Calculated properties

RbGa4O(OH)3F8 [P1, no. 1], no spin by r²SCAN -> formation energy -2.32 eV/atom
Hf3GeN [Cmcm], neutral N vacancy by r²SCAN -> change of the net moment by a vacancy 0.00 μB